Calculations on KCsAs₂F₁₂ in P1̄ with SevenNet-l3i5 (machine-learned potential) yield a formation energy from the elements of -2.48 eV per atom.
With revPBE, we obtain for the Pt₂SSe₃ (010) surface in Cm (d_slab = 7.4 Å) a work function of 5.13 eV.
With DFT-PBE, we obtain for the AlGaNAs (112̄0) surface in P3m1 (d_slab = 7.2 Å) a calculated lowest direct bandgap of 0.511 eV.
With DFT-PBEsol, we obtain for the (010) surface of LiAgTa2Te6 in C2/m (7.3 Å film) (remark: doubtful: the gap is so narrow that the bands may be crossed or inverted) a calculated lowest direct bandgap of 0.150 eV.
With DFT-PBEsol, we obtain for the Bi₂O₂Se (101) surface in I4/mmm (d_slab = 3.7 Å) a VBM depth below vacuum of 5.15 eV. As measured, Bi2O2Se (I4/mmm) has an ionisation energy of 5.1 eV (n-type, valence band level).
With DFT (r2SCAN), we obtain for a neutral Ta interstitial in TaMoSe4 in P-6m2 (24-atom cell) a DOS within ~0.4 eV of E_F of 0.410 states/eV per atom.
Calculations on the GaInO₃ (0001) surface in R3̄ (d_slab = 9.4 Å) with HSE06@PBE yield a conduction band minimum below the vacuum level of 4.24 eV.
With r2SCAN+D4, we obtain for the (11-20) surface of anti-CdCl2-type Cs2O in R-3m (4.1 Å film) (remark: doubtful: it includes the strain energy of another functional's geometry) a surface formation energy of 0.19 J m-2.
Calculations on Bi substituting for Hf (site 5 of 5) in Hf5ZrTiN7 in R3m (6.67% Bi) with DFT (LDA) yield a DOS within ~0.4 eV of E_F of 0.322 states/eV per atom.
Calculations on the fcc Au (001) surface (d_slab = 8.2 Å) with DFT-PBEsol yield a DOS within ~0.2 eV of E_F of 0.282 states/eV per atom.
Calculations on ScAsSe₂Te in R3m with DFT (LDA) yield an average volume per atom of 23.5 Å³ per atom.
With DFT-PBE, we obtain for the Be₂CaGe₂ (100) surface in P4/nmm (d_slab = 6.0 Å) a DOS within ~0.2 eV of E_F of 0.397 states/eV per atom.
With DFT-PBE, we obtain for substitutional bromine on the sulfur site (BrS) (next to 3 Cd and 1 Mg) in Cd₂MgS₂Se in Cm (-2.4% biaxial strain in the (112̄0) plane (indexed on the ordered cell), 1 in 8) (remark: doubtful: it includes the strain energy of another functional's geometry) an energy of substitution of 1.13 eV.
Calculations on the MgO (110) surface in Fm3̄m (d_slab = 17.9 Å) with rigid-ion Morse (force field) yield a surface formation energy of 2.02 J m-2. Measurements on MgO (Fm-3m) find a surface energy of 1.2 J/m² (298 K).
With HSE06@PBE, we obtain for the wurtzite BN (112̄0) surface (d_slab = 8.9 Å) a calculated energy gap of 5.30 eV. As measured, bulk BN (hexagonal, P63/mmc) has a band gap of 6.4 eV (approximate).
With PW91, we obtain for the M'-TaYO₄ (010) surface in P2/c (d_slab = 5.4 Å) a surface formation energy of 0.63 J m-2.